HISS gives vacant O site near the boundary between non-crystalline SiO2 and non-crystalline InGaZnO4 (0.8 Å into the amorphous InGaZnO4 from interface 1, at a site bonded to 1 Ga + 1 In + 1 Si) (remark: one site in one model; shallow levels aren't counted; a lower structure may be missing) a stable charge q between the valence and conduction band edges of a-InGaZnO4 of 2 e.